Calculated properties

Zr2CoRuSi2 in C2/m
functional: LDA (VWN)
density of states within about 0.2 eV of the Fermi level: 0.573 states/eV per atom

In5GaP6 in P3m1, -1% biaxial strain in the (0001) plane
functional: DFT (r2SCAN)
lattice constant a: 4.071 Å
lattice constant c: 20.43 Å
density: 4.698 g/cm³
mean distance to the nearest neighbour: 2.491 Å
shortest distance from P to its first shell of neighbours: 2.369 Å
longest distance from P to its first shell of neighbours: 2.566 Å